HSE gives AgO in P21/c a calculated least direct gap of 1.09 eV.